Computed values

Q: What does r2SCAN+rVV10 give for a free-standing rhombohedral (R3) HfO2(111) slab with 5 cation layers (indexed on a 5.1 × 5.1 × 5.1 Å cell, at +1.5% biaxial strain, bare, faces named by its polarization as cut) (remark: this method missed its lab check; the film left that phase as it relaxed, and what it became depends on the search)?
A: The bulk-referenced out-of-plane strain between cation planes 1 and 2 (labeled from the face with positive bound polarization charge) is -1.6 %, the bulk-referenced out-of-plane strain between cation planes 2 and 3 (labeled from the face with positive bound polarization charge) is -1.2 %, the bulk-referenced out-of-plane strain between cation planes 3 and 4 (labeled from the face with positive bound polarization charge) is -1.2 % and the bulk-referenced out-of-plane strain between cation planes 4 and 5 (labeled from the face with positive bound polarization charge) is -1.6 %.

Task: estimate the r2SCAN+rVV10 result for a free-standing (011) film of 8 cation layers cut from polar orthorhombic (Pca21) Hf0.5Zr0.5O2 (polar axis c, Hf and Zr in alternate planes, with 2 H2O taken up on each face and 1 × (H⁺ taken off on the positive face and H⁺ added on the negative face) per 37 Å² cell) (remark: not checked against measurements).
Answer: bulk-referenced out-of-plane strain between cation planes 1 and 2 (labeled from the face with positive bound polarization charge) -6.7 %, bulk-referenced out-of-plane strain between cation planes 2 and 3 (labeled from the face with positive bound polarization charge) 3.3 %, bulk-referenced out-of-plane strain between cation planes 3 and 4 (labeled from the face with positive bound polarization charge) -0.8 %, bulk-referenced out-of-plane strain between cation planes 4 and 5 (labeled from the face with positive bound polarization charge) 0.4 %, bulk-referenced out-of-plane strain between cation planes 5 and 6 (labeled from the face with positive bound polarization charge) -0.2 % and bulk-referenced out-of-plane strain between cation planes 6 and 7 (labeled from the face with positive bound polarization charge) 0.8 %

Task: estimate the r2SCAN+rVV10 result for a free-standing (011) slab of polar orthorhombic (Pca21) ZrO2 with 8 cation layers (polar c axis, 3 O adsorbed as peroxide per 38 Å² cell on each surface) (remark: not checked against measurements).
Answer: bulk-referenced out-of-plane strain between cation planes 1 and 2 (labeled from the face with positive bound polarization charge) -7.1 %, bulk-referenced out-of-plane strain between cation planes 2 and 3 (labeled from the face with positive bound polarization charge) 5.3 %, bulk-referenced out-of-plane strain between cation planes 3 and 4 (labeled from the face with positive bound polarization charge) -1.2 %, bulk-referenced out-of-plane strain between cation planes 4 and 5 (labeled from the face with positive bound polarization charge) 2.6 %, bulk-referenced out-of-plane strain between cation planes 5 and 6 (labeled from the face with positive bound polarization charge) -1.6 % and bulk-referenced out-of-plane strain between cation planes 6 and 7 (labeled from the face with positive bound polarization charge) 8.1 %